DFT results

a free film of body-centred tetragonal (P42/mnm) AlN (bare, from bulk and surface energies alone) was studied in PBEsol on r2SCAN+rVV10 geometries (remark: the same calculation in r2SCAN+rVV10 missed its lab check), where its thickness below which it is more stable than the wurtzite (P63mc) phase (at that phase's density) equals 2.2 nm.
Within r2SCAN meta-GGA, an O atom (bonded to 2 In and 1 Ga at 1.87 to 2.20 Å) in InGaZnO₄ quenched into the amorphous state at 270 K ps⁻¹ (non-defective cell, melt-quench realization 2) (remark: such values missed their lab check; a learned potential made the glass) is found to have a ¹⁷O quadrupole coupling constant (C_Q) of 6.02 MHz and a quadrupole asymmetry parameter η of 0.39.
Within r2SCAN-D4/SMD//B3LYP-D4, the aqueous cleavage of the Si-N bond of Si(NH2)2(OH)-NHSiH3 (a cluster model of silicon nitride) by HO2⁻ (keeping its O-O bond) (extra explicit waters: 3, etchant: 1 M, mechanism: associative, path: alternative to the lowest found) (remark: this method missed its lab check; ωB97M-V's Si-N barriers are far below those from measured etch rates) is found to have an overall free-energy barrier ΔG‡ (25 °C, largest climb from the reactants or any earlier minimum) of 44.6 kJ/mol.
L1₂-ordered Pt₃Ag was studied in LAK (remark: not checked against measurements), where its total Fermi surface area, summed over both spins equals 42.9 Å⁻², its Fermi velocity averaged over the Fermi surface equals 6.15 ×10⁵ m/s and its N(EF) equals 0.860 states/(eV atom).
Within PBE0-D3(BJ)//ωB97X-D3(BJ), the reactant complex of the gas-phase ligand exchange MoO2F2 + BH3 → MoH(O)2F + BH2F (singlet) (remark: not checked against measurements) is found to have a relative enthalpy at 298 K (vs. separated reactants) of -95.2 kJ/mol.
atomic Cl adsorbed on Al/Rh-terminated RhAl(110) was studied in r2SCAN+rVV10//rev-vdW-DF2 (remark: the same calculation in rev-vdW-DF2 missed its lab check), where its binding energy to the surface (negative if bound) equals -3.69 eV and its ΔE_form (ref. HCl(g) and H₂(g)) equals -1.42 eV.
the second transition state in the aqueous cleavage of the Si-O bond of Si(C2H5)(OH)2-OSiH3 (a cluster model of a low-k film or a silane's monolayer) by F⁻ (3 further explicit waters, etchant at 1 mol/L, associative path; at this point: Si-O breaks) was studied in B3LYP-D4/C-PCM, where its length of the Si–O bond to the leaving group equals 2.276 Å and its abs(ν_imag) equals 172 cm⁻¹.
Within r2SCAN meta-GGA, a N interstitial complexed with a C self-interstitial in 4H-SiC (4H polytype, charge -1, C1 symmetry, local vibrational mode: the 6th highest of 7, in a phonon gap) is found to have a mode KE fraction on one Si (1.71 Å from defect N) of 0.18, a squared amplitude of the normalized mass-weighted eigenvector on a nearby C atom (larger value of 2 such atoms) of 0.14, a fraction of the mode's kinetic energy localized on the defect's N atom of 0.12, a mode KE fraction on one C (1.45 Å from defect N) of 0.11, a mode KE fraction on one Si (1.65 Å from defect N) of 0.07 and an E_kin(atom)/E_kin(mode) for one C at 1.51 Å from the defect C of 0.05.